{"formula": "amorphous In-Ga oxide (In:Ga = 3:1)", "case": "O atom (bonded to 1 In and 2 Ga; to 2 In and 2 Ga without the defect; 3.28 Å from the defect) at an O vacancy (charge +2; the missing O was bonded to 2 In and 1 Ga; nearest metals Ga at 2.0 Å, In at 2.5 Å, In at 3.0 Å, In at 3.2 Å and Ga at 3.4 Å)", "xc": "LAK on r2SCAN geometries", "remark": "such values missed their lab check; a learned potential made the glass; includes a lasting rearrangement of the glass", "¹⁷O quadrupole coupling C_Q (eQV_zz/h) [MHz]": 2.19}
{"formula": "pre-reactive complex for gas-phase ligand exchange between Ru(CH3)2Cl2 and Al(CH3)3 to form Ru(CH3)3Cl and Al(CH3)2Cl", "case": "in the S = 1 spin state", "xc": "ωB97X-D3(BJ)", "molar entropy at 298 K and 1 bar referenced to the isolated reactants [J/(mol K)]": -193.0, "length of the additional Ru-Al bond between the two reactants [Å]": 2.64, "Mayer bond order for the additional inter-reactant Ru-Al bond": 0.20, "length of the additional Ru-C bond between the two reactants [Å]": 2.70, "Mayer bond order for the additional inter-reactant Ru-C bond": 0.18, "sum of Hirshfeld charges on the atoms of the first reactant [e]": 0.09}